Calculated properties

Within DFT (PBEsol), TiSm3Sb5 in P6_3/mcm is found to have a ΔEf of -0.95 eV atom⁻¹.
Within r2SCAN meta-GGA, Ni5ZrB2 in Immm is found to have a ΔEf of -0.46 eV atom⁻¹.
Within r2SCAN meta-GGA, Ga7ZnCa2 in C2 is found to have a ΔEf of -0.43 eV atom⁻¹.
tin ditelluride (SnTe2) in I-42d was studied in HSE06+D3, where its ΔEf equals -0.11 eV atom⁻¹.